- S vacancy with added O near the interface of amorphous SiO₂ on monolayer MoS₂, 1L-MoS₂ side of interface 1, defect-interface separation 1.5 Å: HSE06+D3(BJ) (remark: one site in one model; not checked against measurements) energy released on binding a free O atom, with the defect in charge state 0 both before and after 6.84 eV, atomic O binding energy (positive if bound), EF at the VBM of single-layer MoS₂ 6.84 eV, passivation energy relative to a free O atom (positive for binding), mid-gap Fermi level of monolayer MoS₂ 6.84 eV